LaYO3 (P3m1) (under uniaxial strain of +1.2% in the [1-100] direction) was studied in GW (G₀W₀@PBE), where its calculated energy gap equals 5.63 eV.

Within optB88-vdW, TaNb2BiO10 (Amm2) (lattice parameters set to TaNb2VO10 values) (remark: doubtful) is found to have a harmonic mean of the directional hole effective masses of 1.801 m_0.

MgHgS2 (P-4m2) was studied in DFT-LDA, where its volume equals 23.5 Å³ per atom.

Within DFT (PBEsol), 9R Li is found to have an in-plane ρλ product of 9.502 10⁻¹⁶ Ω m², a ρλ product along [001] of 9.836 10⁻¹⁶ Ω m² and a structural energy difference ΔE relative to the bcc phase of -1.66 meV per atom.

Within DFT (PBEsol), KNaGeF6 (F-43m) (biaxially strained by -1.5% in the (001) plane) is found to have a volume of 14.8 Å³ per atom.

Within DFT (PBEsol), hexagonal InGaO3 (P6_3/mmc) (biaxially strained by +2% in the (0001) plane) is found to have an ε(0) of 13.4.

fluorite ZrO2 was studied in DFT (PBEsol), where its harmonic mean of the directional hole effective masses equals 0.696 m_0.

MnFeNi2 (Pmmm) was studied in DFT (PBE), where its magnetic moment equals 1.88 Bohr magnetons per atom.